We ran RPBE ΔSCF on r2SCAN+rVV10 geometries on a surface Ru atom (bonded to 9 Ru, and to F of the adsorbate; level with the adsorbate-free surface's top heavy atom) beside intact adsorbed CH3F on adsorbate-free Ru(0001) (coverage 0.99 × 10¹⁴ cm⁻²) (remark: its lab check passed, but had no case like this) and found that its core-level Ru 3d5/2 binding energy (from the Fermi level, calibrated to one measured line) is 279.73 eV and its core-level Ru 3d5/2 binding-energy shift (relative to the substrate's own line) is -0.27 eV.
We ran r2SCAN ΔSCF on r2SCAN+rVV10 geometries on a surface Ru atom (bonded to 2 H, 6 Al and 4 Ru, and to B of the adsorbate; 0.2 Å above the adsorbate-free surface's top heavy atom) beside reacted B2H6 (split into B2H4 (on Ru) and 2 × H (on Ru)) on clean RuAl(110) surface (coverage 1.00 × 10¹⁴ cm⁻²) (remark: its lab check passed, but had no case like this; its calibration, in a metal, may not carry over; other products may be lower) and found that its core-level Ru 3d5/2 binding energy (from the Fermi level, calibrated to one measured line) is 279.48 eV.